First-principles data

| Crystal | Space group | Case | Functional | Remark | Result |
|---|---|---|---|---|---|
| Hf2Zr2Al3 | P6/mmm | +2% biaxial strain in the (0001) plane | N12-SX | - | calculated band gap 0.00 eV |
| ordered Zr$_{0.5}$Ti$_{0.5}$N | P2/m | - | DFT-LDA | doubtful: it includes the strain energy of another functional's geometry | energy relative to the C2 order 22.14 meV/atom |
| Mo$_3$VB$_4$ | P-1 | - | DFT (r2SCAN) | - | density of states within about 0.4 eV of the Fermi level 0.480 states/eV per atom; energy relative to the Pm order 5.863 meV/atom |
| AgSbF$_6$ | Fm-3m | - | DFT (r2SCAN) | - | mean electron effective mass 0.59 electron masses |
| GaCoFeV | F-43m | +0.8% [001] uniaxial strain | DFT (PBEsol) | - | density 8.599 g/cm³; mean distance to the nearest neighbour 2.453 Å; shortest distance from V to its first shell of neighbours 2.453 Å; longest distance from V to its first shell of neighbours 2.453 Å; mean transverse strain -0.359 % |
| RhBaSbO$_6$ | P-31c | fixed BaRhBiO$_6$ cell | vdW-DF-C09 | - | net magnetic moment 0.22 μB per atom |
| NaLiNb2S4 | P-3m1 | - | r²SCAN+D3(BJ) | - | volume 16.5 Å³ per atom |
| BiTi$_2$Sb$_3$ | Fmm2 | biaxially strained by -0.5% in the (001) plane | vdW-DF | - | density of states within about 0.2 eV of the Fermi level 0.432 states/eV per atom; energy relative to the unstrained cell 0.500 meV/atom; mean in-plane stress, positive in tension -0.680 GPa |
| Ga$_2$Al$_5$P$_6$As | R3m | at p = 4 GPa | GFN1-xTB (tight binding) | - | volume 20.7 Å³ per atom |
| VNi | Pm-3m | - | PBEsol+SOC | - | net magnetic moment 0.62 μB per atom |
| FeCr | Pmma | - | PET-OMat-S (machine-learned potential) | - | volume 11.0 Å³ per atom |
| AgMo$_4$ | I4/m | - | DFT (r2SCAN) | - | bulk modulus 224 GPa |